First-principles data

According to TM, WPt12Cu3 in P4/mmm has a density of states N(E) averaged over approximately E_F ± 0.4 eV of 0.829 states/eV per atom.
At the DFT-PBEsol level, the point defect Va_Cr⁰ (next to 8 Cr) in V3Cr5 in Im-3m (supercell of 32 atoms) shows a density of states N(E) averaged over approximately E_F ± 0.4 eV of 0.941 states/eV per atom.
According to DFT-r2SCAN, O substituting for N (6-fold site) in Y4TaN5 in I4 (1 in 20) has a density of states N(E) averaged over approximately E_F ± 0.4 eV of 0.229 states/eV per atom.
At the DFT-r2SCAN level, LaAu2ZnGa in I-4m2 shows a density of states N(E) averaged over approximately E_F ± 0.4 eV of 0.566 states/eV per atom.
At the DFT-PBEsol level, Cu substituting for Ni (next to 1 Pd and 6 Te) in CoPdNi2Te6 in R3 (1 in 6) shows a density of states N(E) averaged over approximately E_F ± 0.4 eV of 0.605 states/eV per atom.
According to DFT-PBEsol, the point defect v_Se⁰ in a sheet of Ta5Se2 (supercell of 28 atoms) has a density of states N(E) averaged over approximately E_F ± 0.4 eV of 0.653 states/eV per atom.
At the r2SCAN+rVV10 level, Ca2Ag7Al3 in P2/m shows a density of states N(E) averaged over approximately E_F ± 0.4 eV of 0.382 states/eV per atom.
According to DFT-HSE06, the point defect Ga_Ge in Ca3Ru4Ge4 in I-43m (1 out of 12) has a density of states N(E) averaged over approximately E_F ± 0.4 eV of 0.361 states/eV per atom.
According to r2SCAN+SOC, the point defect P_S in Ti3AgS6 in P-31c (1 out of 24) has a density of states N(E) averaged over approximately E_F ± 0.4 eV of 0.391 states/eV per atom.
At the DFT-PBEsol level, the point defect H_i⁰ in BaCuGa3 in I4mm (supercell of 25 atoms) shows a density of states N(E) averaged over approximately E_F ± 0.4 eV of 0.418 states/eV per atom.
At the HISS level, RuIrCu2Al8 in C222 shows a density of states N(E) averaged over approximately E_F ± 0.4 eV of 0.299 states/eV per atom.
At the DFT-PBEsol level, TiNbSi4 in C2/m shows a density of states N(E) averaged over approximately E_F ± 0.4 eV of 0.413 states/eV per atom.
At the r2SCAN+SOC level, the point defect v_Pd⁰ (8-fold site) in Pd7InSb2 in I4/mmm (supercell of 30 atoms) shows a density of states N(E) averaged over approximately E_F ± 0.4 eV of 0.358 states/eV per atom.
At the BEEF-vdW level, Y4Ir4Ga in C2/m shows a density of states N(E) averaged over approximately E_F ± 0.4 eV of 0.588 states/eV per atom.
According to DFT-HSE06, Mn substituting for Mo in ZrMoZn4 in F-43m (1 in 4) has a density of states N(E) averaged over approximately E_F ± 0.4 eV of 0.321 states/eV per atom, a spin polarisation near the Fermi level of -15.46 % and a maximum local spin moment of 4.519 μ_B.
At the HSE12s level, the point defect Ta_W in ordered W0.5Mo0.5Ni in P4/mmm (1 out of 8) shows a density of states N(E) averaged over approximately E_F ± 0.4 eV of 0.636 states/eV per atom.